Calculated properties

bare rutile TiO2(110), ordered monolayer of the thiol C4H10S (R-SH → RS* + H*, R = butyl, H* on a surface anion), 2-molecule cell, 5.23 molecules/nm² by optB88-vdW on rev-vdW-DF2 geometries (remark: not checked against measurements; sensitive to the slab's thickness; not every molecule is bonded to the surface; protons moved, so the layer isn't quite the equation's product) → reaction energy per molecule relative to the uncoated surface and gas-phase molecules (negative = favorable) -1.05 eV
amorphous SiO2 film surface with an areal OH density of 4.1/nm², trimethylaluminium adsorbed on a full inhibitor layer of (dimethylamino)trimethylsilane (bound by SiMe3(NMe2) + H* → SiC3H9* + C2H7N; 2.8 per nm²), less one molecule per cell,, in-plane cell area 1.45 nm² by transition-state theory on HSE06-D3(BJ)//r²SCAN+rVV10 (remark: not checked against measurements; one patch of a glass that a learned potential made; the slab has a lower form; with estimated vibrations) → activation energy of non-dissociative desorption at 250 °C (Arrhenius) 0.90 eV, 150 °C rate constant for desorption as the intact molecule, as log10(k/s⁻¹) 8.5, 250 °C rate constant for desorption as the intact molecule, as log10(k/s⁻¹) 10.5, 350 °C rate constant for desorption as the intact molecule, as log10(k/s⁻¹) 11.9
β-Si3N4(0001) with 6.0 NH2 and 6.0 NH per nm², Cl atom (in Cl4H2NSi2; bonded to Si; Cl-Si 2.09 Å) of the adsorbed product of the step N-Si(SiCl3)Cl2* + NH3 → N-Si(SiCl3)Cl(NH2)* + HCl (earlier: Si2Cl6 binds at N-H and loses Cl as HCl; SiCl3 = trichlorosilyl), coverage 0.67 per nm² by r²SCAN+rVV10 (remark: the product may have lower forms) → z coordinate relative to the highest non-hydrogen atom of the slab without adsorbate 2.5 Å
OH/H-terminated Si(100)-(2×1) (one of each per dimer, all OH on the same side of the dimer row), reaction aniline → NHPh* + H* (by N-H scission, opening one of the surface's Si-Si bonds), in-plane cell area 1.18 nm² by optB88-vdW//r²SCAN+rVV10 (remark: r2SCAN+rVV10 missed its lab check on barriers; the saddle covers only part of the step) → barrier height measured from the adsorbed state 1.27 eV, ΔETS (vs. separated reactants) 0.40 eV
the gas-phase dissociative electron attachment e⁻ + TaCl4(OtBu) → TaCl4 + OtBu⁻ by PBE0-D3(BJ)//ωB97X-D3(BJ) (remark: not checked against measurements) → 0 K thermochemical threshold energy 2.51 eV
gaseous HfH2F⁻, singlet, anion of: fluorodihydridohafnium by B2GP-PLYP-D3(BJ)//ωB97X-D3(BJ) → E(triplet) − E(singlet) 0.37 eV
one Ni atom on free-standing monolayer 1H-MoS2 with two S vacancies, one in each face and as close as they can be, at 4% biaxial tension, where it lands, in a periodic sheet of 79 atoms by r²SCAN+rVV10 → HOMO energy referenced to vacuum at the atom-bearing face -5.73 eV, lowest unoccupied eigenvalue aligned to the electrostatic vacuum potential on the atom's side -5.05 eV
amorphous In-Ga-Zn oxide (In:Ga:Zn = 1:1:4), Zn atom (bonded to 3 O; to 4 O without the defect; 1.77 Å from the defect) at an O vacancy (charge 0; the missing O was bonded to 1 In, 1 Ga and 1 Zn; nearest metals In at 1.1 Å, Zn at 1.8 Å, Ga at 2.9 Å, Zn at 3.1 Å and Zn at 3.3 Å) by r2SCAN (remark: not checked against measurements; a learned potential made the glass; with the core hole its sign may differ) → Zn 1s binding energy shift in the initial-state approximation, relative to the Zn mean in the pristine film 0.68 eV, Zn 1s binding energy shift without final-state effects, relative to the same atom in the absence of the defect 0.59 eV
gas-phase reaction Os(PF3)4 → Os(PF3)3 + PF3 by ωB97M(2)//PBE0-D3(BJ) (remark: this method missed its lab check; a ground state's spin is unsure) → ΔH_diss(298 K) of the bond 226.7 kJ/mol
InGaZnO4 in a low-density amorphous state at 4.75 g/cm³, O atom (bonded to 2 In and 1 Zn; 3.71 Å from the defect) at interstitial H (charge -1; as a hydroxyl; nearest metals Ga at 2.3 Å, In at 2.6 Å, Zn at 3.0 Å, Ga at 3.1 Å and In at 3.1 Å) by HSE06 on r²SCAN geometries (remark: such values missed their lab check; a learned potential made the glass; metals trap two of the electrons, and in HSE06 such forms are almost never as stable as charge +1; the sign means little, as η is near 1) → ¹⁷O quadrupole coupling C_Q (eQV_zz/h) -5.78 MHz
bare RuAl(110), Ga atom (bonded to 2 C, and to 2 Ru and Al of the surface) of intact adsorbed GaEt3, coverage 1.00 per nm² by r²SCAN on r²SCAN+rVV10 geometries (remark: partly dissociated, with a bond stretched by over 18%; at best metastable, as a reacted form is lower) → Q_Bader of Ga (ground state) 0.81 e, Bader charge of Ga with the core hole (hole charge included) 0.83 e, adsorbate Bader electron gain in the core-hole state (overstates charge transfer) 0.86
aqueous cleavage of the Si-O bond of Si(OH)3-OCH3 (a cluster model of deposited SiO2) by HF with H3O⁺, 3 more waters included explicitly, 1 mol dm⁻³ etchant with its components already associated, proceeds associatively by PBE0-D3(BJ)/SMD//B3LYP-D4 (remark: this method missed its lab check) → G_rel of the reactant complex (RC) at 25 °C, with the infinitely separated reactants set to zero 17.8 kJ/mol, Gibbs energy change at 25 °C on going from the separated reactants to transition state 1 (Si-F formation accompanied by 3 H transfers) 59.2 kJ/mol, ΔGIM relative to the sum of the isolated reactants (adduct intermediate, T = 25 °C) 15.6 kJ/mol, Gibbs energy of the Si–O cleavage transition state (TS2) at 25 °C measured from the reactants at infinite separation 21.6 kJ/mol, Gibbs energy ΔG of the post-reactive complex relative to the reactants at infinite separation (25 °C) -15.5 kJ/mol
amorphous SiO2 on amorphous InGaZnO4, O atom (bonded to 1 Ga at 1.84 Å and 2 In at 2.12 to 2.14 Å; 1.3 Å into the amorphous InGaZnO4 from the interface) in a stack by PBEsol ΔSCF on HSE06 geometries (remark: atoms' shifts narrowly missed their lab check; one small model of the interface) → O 1s BE shift (reference: mean peak position inside the amorphous InGaZnO4 film) -0.26 eV, initial-state component of the oxygen 1s chemical shift from the mean peak position inside the amorphous InGaZnO4 -0.44 eV, O 1s binding-energy shift due to final-state effects (reference: average line inside the amorphous InGaZnO4 film) 0.18 eV
TiSi (titanium monosilicide) (space group Pnma), substitutional O (O_Si) in the off-centre configuration by r2SCAN → defect relaxation volume (192-site supercell) -4.3 Å3, separation between the defect atom and its nearest Ti neighbour 1.89 Å, off-center displacement of the O defect atom 0.81 Å, net atomic charge of the O defect atom from Bader analysis -1.34 e
Ca-doped tetragonal (P42/nmc) HfO2 with Ca on 6.25% of cation sites and compensating vacancies on 3.12% of O sites, Hf30Ca2O62 SQS supercell, one configuration, matched to the polar phase's (111) plane at +2% biaxial strain, own lowest-energy orientation by r²SCAN+rVV10 (remark: the tetragonal cell is distorted, and is tetragonal only on average) → mass density ρ 9.909 g/cm^3, effective polar phonon frequency ω_eff 205 cm-1
SiBr3Cl_ads → SiBr3_ads + Cl_ads on silicon-terminated NbSi2(10-12) by r²SCAN+rVV10//rev-vdW-DF2 (remark: the same calculation in rev-vdW-DF2 missed its lab check; the path may rise further; only an estimate, as no saddle converged) → forward activation barrier from the adsorbed reactant 0.41 eV, ETS relative to the gas-phase reactant -0.10 eV
GeCl4 on an otherwise clean Co(0001) surface, coverage 1.19 per nm², reacted: split into Ge (on Co) and 4 × Cl (on Co), 4 Ge-Cl bonds opened by rev-vdW-DF2 → shortest adsorbate–surface Ge–Co distance 2.30 Å
gas-phase reaction Ga(OiPr) → Ga(OH) + propene by transition-state theory on ωB97M-V//PBE0-D3(BJ) (remark: not checked against measurements) → base-10 logarithm of the high-pressure limiting rate constant (in s⁻¹) at 200 °C -15.6, base-10 logarithm of the high-pressure limiting rate constant (in s⁻¹) at 300 °C -10.4, base-10 logarithm of the high-pressure limiting rate constant (in s⁻¹) at 400 °C -6.8
amorphous Ga-Zn oxide (Ga:Zn = 1:5), Zn atom (neighbours O at 1.88, 1.98 and 2.04 Å; H at 1.60 Å; nearest metal Zn at 2.79 Å; 1.6 Å from the defect) at an O vacancy holding one H (charge 0; as H on metal; the missing O was bonded to 4 Zn; nearest metals Zn at 1.7 Å, Zn at 2.1 Å, Zn at 2.2 Å, Zn at 2.7 Å and Ga at 3.2 Å) by HSE06 on r²SCAN geometries (remark: a learned potential made the glass; it may ionize in a larger cell; this form is never the stable one in HSE06) → spin-up minus spin-down s-electron count in the atomic PAW sphere 0.017 electrons, on-site p spin magnetisation within the PAW radius 0.016 electrons, d-projected spin population within the atomic PAW sphere 0.001 electrons
bare Mo(110) surface, HfCl4 adsorbed on a full inhibitor layer of acetylacetone (enol) (bound by Hacac → C5H7O2* + ½ H2; 3.3 per nm²), less one molecule per cell,, in-plane cell area 1.54 nm² by r²SCAN+rVV10 (remark: not checked against measurements) → E_ads of the molecule (negative = bound) -1.54 eV
clean NiSi(010) (Pnma setting, b the shortest axis), intact adsorbed hexafluorobutadiene, θ = 0.89 nm⁻² by r²SCAN on r²SCAN+rVV10 geometries (remark: the thin slab distorts; the surface is metastable, as it has a lower form; at best metastable, as a reacted form is lower) → adsorbate-modified work function 5.33 eV
capture of a free electron by vapor-phase HfF2(OH)2 with dissociation to HfF2(OH)⁻ + OH by r²SCAN-D4//ωB97X-D3(BJ) (remark: not checked against measurements) → 0 K thermochemical threshold energy 4.83 eV
amorphous In-Ga-O with In:Ga = 1:1, In atom (bonded to 5 O; to 6 O without the defect; 2.52 Å from the defect) at an O vacancy (charge +2; the missing O was bonded to 3 In and 1 Ga; nearest metals Ga at 2.0 Å, In at 2.3 Å, In at 2.5 Å, In at 2.7 Å and In at 3.3 Å) by HSE06 on r²SCAN geometries (remark: such values missed their lab check, which had only other elements; a learned potential made the glass) → C_Q(¹¹⁵In) -110 MHz
amorphous In-Ga-Zn oxide (In:Ga:Zn = 5:1:3), O atom (neighbours Zn at 1.96 Å (which has 4 O), In at 2.04 Å (5 O), In at 2.15 Å (5 O), In at 2.41 Å (6 O)), defect-free, quenched sample 4, 1 eV broadening, energy scale calibrated to ZnO's measured peak by r²SCAN with a full core hole (remark: such values missed their lab check; a learned potential made the glass) → O K-edge XANES onset energy at σ = 0.25 Mb 531.21 eV, O K-edge absorption centroid position in the 528–548 eV window 538.30 eV, energy of the 1st of 2 peaks in the oxygen K-edge X-ray absorption spectrum 534.1 eV, energy position of oxygen K-edge XANES peak 2 of 2 539.8 eV
gaseous Ru(C6H6)2, name: bis(benzene)ruthenium by r²SCAN-D4//ωB97X-D3(BJ) (remark: not checked against measurements; the ion is at best metastable) → vertical detachment energy of the isomerized anion 1.16 eV
Cr on Zr's site in free-standing monolayer 1T-ZrSe2 by r²SCAN+rVV10 (remark: a shallow level, mostly set by the cell's size; depends on the cell's size; such values missed their lab check) → (0/−) acceptor level above the valence band 0.16 eV, (0/−) acceptor level below the conduction band 0.68 eV, vacuum-aligned ε(0/-1) -5.83 eV
reaction acac* → CH3CCHC(CH3)O* + O* on Al-terminated θ-CuAl2(001), acac: acetylacetonate by harmonic transition-state theory on r²SCAN+rVV10//rev-vdW-DF2 (remark: the same calculation in rev-vdW-DF2 missed its lab check on barriers; the surface itself rearranges) → log10(k1/s⁻¹), forward step, T = 200 °C 12.1, log10(k1/s⁻¹), forward step, T = 300 °C 12.3, log10(k1/s⁻¹), forward step, T = 400 °C 12.5
zinc-blende gallium monoarsenide, carbon interstitial, charge +1, spin 1/2, about C2v symmetry, nucleus: As with 1 C at 1.92 Å and 3 Ga at 2.46 to 2.61 Å, 1.92 Å from the atom with the most spin, mean of 2 alike by PBEsol on HSE06 geometries (remark: the isotropic part lacks core polarization; in a test radical the isotropic part was over 25% off the all-electron value) → ⁷⁵As isotropic hyperfine coupling constant a_iso -17.8 MHz, ⁷⁵As dipolar hyperfine coupling A_dip (A∥ = A_iso + 2A_dip) -7.59 MHz
monoclinic zirconium(IV) oxide, zirconium-site mercury, overall spin moment 1 μB when the defect charge is -3, 0 μB when it is -4 by HISS (remark: one charge is never the lowest (negative U); it has rearranged away from the named sites; the host also self-traps holes; such barriers missed their lab check, and real ones can be far lower) → Marcus hole-capture barrier, q = -4 1.35 eV
amorphous In-Zn-O with In:Zn = 1:1, In atom (bonded to 5 O; 2.52 Å from the defect) at interstitial H (charge +1; as a hydroxyl; nearest metals In at 2.5 Å, In at 2.7 Å, In at 2.7 Å, Zn at 2.8 Å and Zn at 2.9 Å) by LAK on r²SCAN geometries (remark: such values missed their lab check, which had only other elements; a learned potential made the glass; includes a lasting rearrangement of the glass) → C_Q(¹¹⁵In) 137 MHz
Lu3Ru2Ge3 (space group Cmcm), structure optimized with r2SCAN, axes chosen so that c > b > a by r²SCAN+SOC → specific Sharvin conductance, (001) plane 0.152 ×10¹⁵ S/m², specific Sharvin conductance, (100) plane 0.307 ×10¹⁵ S/m², specific Sharvin conductance, (010) plane 0.200 ×10¹⁵ S/m², specific Sharvin conductance, (110) plane 0.291 ×10¹⁵ S/m², specific Sharvin conductance, (101) plane 0.297 ×10¹⁵ S/m², specific Sharvin conductance, (011) plane 0.184 ×10¹⁵ S/m²
lanthanum- and gallium-doped Pca2_1 ZrO2 with the two dopants on 6.25% and 6.25% of the cation sites respectively and 3.12% of the O sites vacant for charge compensation, stress-free, one Zr28La2Ga2O62 SQS, monodomain, 1 = long axis, 3 = polarization direction with fluorite as the nonpolar reference by r2SCAN (remark: not checked against measurements; the polar phase is strongly distorted) → C11 263 GPa, C22 352 GPa, C33 356 GPa, C23 128 GPa, C13 88 GPa, C12 114 GPa